r2SCAN run on Nd3SbSe2(103) (space group Immm, orthorhombic) finished: surface energy = 0.53 J/m2
r2SCAN+rVV10 run on Y3Cu2Ga(041) (space group Cmcm, orthorhombic) finished: surface energy = 1.29 J/m2
r2SCAN run on Hf6Rh7Al16(111) (space group Fm-3m, cubic) finished: surface energy = 1.92 J/m2
r2SCAN run on AgMoO2(AsO4) (space group Pnma, orthorhombic), (012) surface (remark: perhaps lowered by a distortion) finished: surface energy = 0.54 J/m2
r2SCAN+rVV10 run on HoRuGa3(210) (space group Pm-3m, cubic) finished: surface energy = 1.83 J/m2
r2SCAN run on La2Ni(20-3) (space group C2/m, monoclinic) (remark: perhaps lowered by a distortion) finished: surface energy = 0.70 J/m2
r2SCAN run on Fe3Ni3B2(10-1) (space group P2_1, monoclinic) finished: surface energy = 2.46 J/m2
PBEsol run on Ba2Ca2Al15 (space group R-3m), (10-14) surface finished: surface energy = 0.76 J/m2
r2SCAN+rVV10 run on LiCaBi(102) (space group Pnma, orthorhombic) finished: surface energy = 0.78 J/m2
r2SCAN run on Co15B16As (space group Cm), (110) surface finished: surface energy = 1.84 J/m2
r2SCAN+rVV10 run on Hf2Ag (space group I4/mcm), (321) surface finished: surface energy = 1.84 J/m2
r2SCAN run on Mn4FeAl5(001) (space group P4/mmm, tetragonal) finished: surface energy = 2.11 J/m2